Ag6NbVO8 (C2) by DFT-PBE (remark: doubtful: it includes the strain energy of another functional's geometry) => ΔE_mix vs. C2/c Ag3VO4 and C2/c Ag3NbO4 1.229 meV/atom